Computed values

| compound | system | method | remark | vertical IP [eV] | adiabatic ionization energy (AIE) including structural rearrangement of the cation [eV] | VEA [eV] | anion vertical electron detachment energy (VEDE) [eV] |
|---|---|---|---|---|---|---|---|
| gaseous Si(CF3)2 | name: bis(trifluoromethyl)silicon | CCSD(T)//ωB97X-D3(BJ) | not checked against measurements | 10.64 | 7.96 | 2.06 | 2.58 |